ωB97X-D3(BJ) gives the pre-reaction complex of the gas-phase protolysis Sn(NH2)3Cl + NH3 → Sn(NH2)4 + HCl (singlet spin state) a H-Cl distance (bond that the reaction forms) of 2.86 Å and a H-Cl Mayer bond order (bond that the reaction forms) of 0.00.
ωB97X-D3(BJ) predicts that the pre-reaction complex of the gas-phase protolysis CoCl2 + HCOOH → Co(HCOO)Cl + HCl (quartet spin state) has a H-Cl distance (bond that the reaction forms) of 2.01 Å and a H-Cl Mayer bond order (bond that the reaction forms) of 0.19.
ωB97X-D3(BJ) gives the transition state for conversion of SiHClF2 and HF into SiHF3 and HCl by homogeneous vapor-phase protonolysis (on the S = 0 spin surface) a H-Cl distance (forming bond) of 1.68 Å and a H-Cl Mayer bond order (forming bond) of 0.36.
ωB97X-D3(BJ) predicts that the WCl5 + SiH3OH → W(OSiH3)Cl4 + HCl transition state (gas phase) (doublet path; second reactant: a molecular model of a lone silanol, in its smallest model; surface modeled: silica) has a H-Cl distance (forming bond) of 1.48 Å and a H-Cl Mayer bond order (forming bond) of 0.61.
ωB97X-D3(BJ) predicts that the InCl3·(CH3)2NNH2 adduct preceding gas-phase protolysis to In(CH3N(CH3)NH)Cl2 and HCl (singlet spin state) has a H-Cl distance (bond that the reaction forms) of 2.91 Å and a H-Cl Mayer bond order (bond that the reaction forms) of 0.03.
ωB97X-D3(BJ) predicts that the transition state for conversion of SiH2ClF and HF into SiH2F2 and HCl by homogeneous vapor-phase protonolysis (on the S = 0 spin surface) has a H-Cl distance (forming bond) of 1.78 Å and a H-Cl Mayer bond order (forming bond) of 0.27.
ωB97X-D3(BJ) gives the transition state for conversion of SnCl2 and CH3SH into Sn(CH3S)Cl and HCl by homogeneous vapor-phase protonolysis (on the S = 0 spin surface) a H-Cl distance (forming bond) of 1.40 Å and a H-Cl Mayer bond order (forming bond) of 0.69.
ωB97X-D3(BJ) gives the pre-reaction complex of the gas-phase silylation SnCl2 + SiH2Cl2 → Sn(SiHCl2)Cl + HCl (singlet spin state) a H-Cl distance (bond that the reaction forms) of 3.09 Å and a H-Cl Mayer bond order (bond that the reaction forms) of 0.00.
ωB97X-D3(BJ) predicts that the homogeneous gas-phase protolytic reaction between Ta(CH3)3Cl2 and HBr producing Ta(CH3)3BrCl and HCl has a H-Cl distance (new bond in the second product) of 1.28 Å and a H-Cl Mayer bond order (new bond in the second product) of 0.99.
ωB97X-D3(BJ) predicts that the gas-phase transition state for the protolysis WOCl4 + HN(CH3)2 → WO(N(CH3)2)Cl3 + HCl (on the S = 0 spin surface) has a H-Cl distance (forming bond) of 1.43 Å and a H-Cl Mayer bond order (forming bond) of 0.69.
ωB97X-D3(BJ) predicts that the reactant complex of the gas-phase protolysis PtCl2(CO)2 + CH3SH → Pt(CH3S)Cl(CO)2 + HCl (singlet) has a H-Cl distance (bond that the reaction forms) of 3.33 Å and a H-Cl Mayer bond order (bond that the reaction forms) of 0.00.
ωB97X-D3(BJ) predicts that the transition state of the gas-phase protolysis BCl3 + PH3 → BCl2PH2 + HCl (singlet path) has a H-Cl distance (forming bond) of 1.54 Å and a H-Cl Mayer bond order (forming bond) of 0.49.